{"formula": "Hf5ZrAl2C2", "sg": "Amm2", "xc": "HSE06", "remark": "doubtful: it includes the strain energy of another functional's geometry", "enthalpy of mixing ΔH_mix from the Cmcm end members Zr3AlC and Hf3AlC [meV/atom]": -0.217}